DFT results

At the r²SCAN level, an N atom (bonded to 1 Al at 2.06 Å and 5 Ta at 2.21 to 2.35 Å; in the electrode's outer plane) in a stack of amorphous Al2O3 layer between (001)-oriented TaN electrodes (remark: one small model of the interface; the stack has a lower, rebuilt form) shows a Bader charge of N (ground state) of -1.92 e.
According to r²SCAN, aluminum-site indium in wurtzite AlN (charge 0, atom: N with 3 Al at 1.86 to 1.88 Å and 1 In at 2.09 Å, 2.1 Å from the defect) has a Bader charge of N (ground state) of -2.18 e and a change in the Bader charge of N (from the perfect crystal) of 0.22 e.
According to r²SCAN, O on N's site next to Si on N's site in β-Si3N4 in P63/m (charge 0, on the N site with 3 Si at 1.73 to 1.74 Å, atom: N with 3 Si at 1.72 to 1.75 Å, 2.8 Å from the defect) has a Bader charge of N (ground state) of -2.31 e and a change in the Bader charge of N (from the perfect crystal) of 0.00 e.
At the r²SCAN on r²SCAN+rVV10 geometries level, an N atom (bonded to 2 H and N; donating an H bond to F) of intact adsorbed N2H4 on Si(100)-(2×1) with two F atoms per dimer, one at each end (adsorbed at a surface density of 0.85 × 10¹⁴ per cm²) shows a Bader charge of N (ground state) of -0.76 e, a Bader charge of N (with the core hole, counting its charge) of -0.90 e and an adsorbate's gain of Bader electrons with the core hole (which overstates the charge transfer) of 0.22.
According to r²SCAN on r²SCAN+rVV10 geometries, an N atom (in H4NSi3; bonded to 3 Si, and to Ir of the surface) of reacted trisilylamine (split into H4NSi3 (on Ir and O) and 5 × H (on Ir)) on Ir(111) with a quarter monolayer of O adsorbed at fcc hollows in a (2×2) pattern (adsorbed at a surface density of 0.98 × 10¹⁴ per cm²) (remark: other products may be lower) has a Bader charge of N (ground state) of -2.08 e, a Bader charge of N (with the core hole, counting its charge) of -1.68 e and an adsorbate's gain of Bader electrons with the core hole (which overstates the charge transfer) of 0.88.
At the r²SCAN on r²SCAN+rVV10 geometries level, an N atom (in C8H22MoN4; bonded to 2 C and Mo) of reacted Mo(NMe2)4 (split into C8H22MoN4 (on W) and 2 × H (on W)) on pristine tungsten (110) substrate (adsorbed at a surface density of 0.88 × 10¹⁴ per cm²) (remark: other products may be lower; a charge-transfer final state, so the main line may lie higher) shows a Bader charge of N (with the core hole, counting its charge) of -1.16 e and an adsorbate's gain of Bader electrons with the core hole (which overstates the charge transfer) of 0.94.
At the r²SCAN on r²SCAN+rVV10 geometries level, an N atom (bonded to 3 C; one of 2 alike) of intact adsorbed 1,3-dimethylimidazol-2-ylidene on hydroxyl-covered monoclinic HfO2(-111) with OH densities of 2.3 nm⁻² (terminal) and 2.3 nm⁻² (bridging) (adsorbed at a surface density of 0.76 × 10¹⁴ per cm²) shows a Bader charge of N (ground state) of -1.33 e, a Bader charge of N (with the core hole, counting its charge) of -1.21 e and an adsorbate's gain of Bader electrons with the core hole (which overstates the charge transfer) of 0.15.
At the r²SCAN level, an aluminum–nitrogen defect pair (Al_Zn–N_O) in GaInO4Zn in P2/m, No. 10 (Ga and Zn ordered in rows, charge 0, on the O site with 2 Ga at 1.89 to 1.90 Å and 2 Zn at 1.99 to 2.34 Å, atom: N with 2 Ga at 1.89 Å, 1 Zn at 1.95 Å and 1 Al at 1.99 Å, part of the defect) shows a Bader charge of N (ground state) of -1.69 e.